{"compound": "SnLa6As4", "space_group": "Cmcm", "method": "r2SCAN+rVV10", "magnetisation μ_0M [T]": 0.030, "degree of spin polarisation at the Fermi energy [%]": -3}
{"compound": "PuSc3Na4S8", "space_group": "R-3m", "method": "DFT (r2SCAN)", "magnetisation μ_0M [T]": 0.17}
{"compound": "NaRb4F6", "space_group": "R-3c", "method": "DFT (r2SCAN)", "magnetisation μ_0M [T]": 0.054, "degree of spin polarisation at the Fermi energy [%]": -100}
{"compound": "Ni3V(PO4)4", "space_group": "Pm", "method": "r2SCAN+U", "magnetisation μ_0M [T]": 0.22, "degree of spin polarisation at the Fermi energy [%]": 100}
{"compound": "VBi3Tl3S8", "space_group": "R-3m", "method": "r2SCAN+rVV10", "magnetisation μ_0M [T]": 0.029, "degree of spin polarisation at the Fermi energy [%]": 100}
{"compound": "YB", "space_group": "P4/mmm", "method": "DFT (r2SCAN)", "magnetisation μ_0M [T]": 0.062, "degree of spin polarisation at the Fermi energy [%]": -2}
{"compound": "Cs2Zn3RhF12", "space_group": "R-3m", "method": "DFT (r2SCAN)", "magnetisation μ_0M [T]": 0.037, "degree of spin polarisation at the Fermi energy [%]": -67}
{"compound": "CuPb5Br12", "space_group": "C2/m", "method": "r2SCAN+U+rVV10", "magnetisation μ_0M [T]": 0.019}